Calculated properties

ceria (CeO$_2$) (Fm$\bar{3}$m), phosphorus at the oxygen position (P$_\text{O}$), substitution level 1/16 | PBEsol | net spin magnetisation per cell: 1 μ_B | largest on-site spin moment: 0.247 μ_B